DFT results

In_Hf defect near the interface between amorphous HfO2 and the amorphous InGa3Zn2O8 beneath it, d = 1.8 Å from interface 1 into a-HfO2, local coordination 6 × O | HSE06 hybrid DFT (remark: one site in one model) | net spin moment (charge state -1): 0.00 μB | length of the In atom's shortest bond, to O (charge state -1): 2.091 Å | intrinsic atomic orbital (IAO) charge of the In atom (charge state -1): 1.14 e
H2* dissociation to 2 H* on Rh(211) + 2.2 hfac/nm², 1.78 nm² cell, hfac: hexafluoroacetylacetonate | rev-vdW-DF2 (remark: this method missed its lab check on clean surfaces' barriers; it may split as it lands; the search may have missed a lower arrangement of the layer) | activation barrier from the adsorbed reactant: 0.02 eV